First-principles data

When tetragonal intermetallic AuCu3Zn4 (space group P4/mmm, tetragonal) is calculated with HISS, the DOS near E_F (about ±0.4 eV) is 0.193 states/eV per atom.

We ran HSE06 on a neutral phosphorus antisite on the copper site (P_Cu) (7-fold site) in trigonal lanthanum copper phosphide (La2Cu6P3) (space group P31m, trigonal) (33 atoms per supercell) and found that its DOS near E_F (about ±0.4 eV) is 0.267 states/eV per atom.

We ran PBEsol on a tin atom occupying an indium lattice site (Sn_In) (site 2 of 2) in trigonal lanthanum indium nitride (La9In3N2) (space group P-3m1, trigonal) (1 in every 6 substituted) and found that its DOS near E_F (about ±0.4 eV) is 0.908 states/eV per atom.

When a neutral nitrogen antisite on the arsenic site (N_As) (next to 3 Al and 1 In) in monoclinic Al2AsInN2 (space group Cm, monoclinic) (36 atoms per supercell) is calculated with LDA, the DOS near E_F (about ±0.4 eV) is 0.060 states/eV per atom.

We ran LDA on a neutral Te vacancy (site 5 of 6) in Ge3BiGaTe6 (space group Cm) (33-atom cell) and found that its DOS near E_F (about ±0.4 eV) is 0.350 states/eV per atom.

When Ru3CoNi2Al6 (space group I4/mmm) is calculated with LDA, the DOS near E_F (about ±0.4 eV) is 0.284 states/eV per atom.

We ran vdW-DF2 on tetragonal intermetallic Ru2Ni3PtAl6 (space group P4/mmm, tetragonal) and found that its DOS near E_F (about ±0.4 eV) is 0.378 states/eV per atom.

When a silver atom occupying a nickel lattice site (Ag_Ni) (site 3 of 5) in orthorhombic intermetallic SrLaNi10 (space group Pmmm, orthorhombic) (1 in every 20 substituted) is calculated with r2SCAN, the DOS near E_F (about ±0.4 eV) is 0.904 states/eV per atom, the spin polarisation near the Fermi level is -59.31 %, the total spin moment m_s of the cell is 7.879 Bohr magnetons and the largest local magnetic moment (spin contribution) is 0.559 Bohr magnetons.